Simulation summary

Ca2SnGeN4 in Pmn21
functional: r²SCAN
Ge–N nearest-neighbor distance: 1.85 Å
Sn–N nearest-neighbor distance: 2.02 Å
Ca–N nearest-neighbor distance: 2.26 Å

CrCo3Ir12 in P4/mmm
functional: r²SCAN
average volume per atom: 13.6 A^3/atom

Cs2PdAt6 in Fm-3m
functional: r2SCAN+rVV10
ΔE_f: -0.79 eV atom⁻¹

TlV2SbO8 in Pnma
functional: HSE06
computed smallest valence-to-conduction band separation at the same k-point: 4.15 eV
computed band gap with SOC: 4.14 eV
computed direct gap E_g,dir with spin-orbit coupling included: 4.14 eV

YAgAuZn in F-43m
functional: r²SCAN
volume-normalized absorption cross section of a small nanosphere in water (400–700 nm): 33 μm²/μm³
volume-normalized absorption cross section of a small nanosphere in water (700–1350 nm): 3.3 μm²/μm³

Cd2ZnCl6 in C2/c
functional: r2SCAN+rVV10
Zn–Cl nearest-neighbor distance: 2.28 Å
Cd–Cl nearest-neighbor distance: 2.49 Å

Nb2RuPd in P4/mmm
functional: r²SCAN
average Nb Bader charge: 0.98 e
average Ru Bader charge: -1.06 e
average Pd Bader charge: -0.90 e

Li2PdPtH6 in R-3
functional: r²SCAN
reflectance trough wavelength: 610 nm
reflectance at the dip: 41 %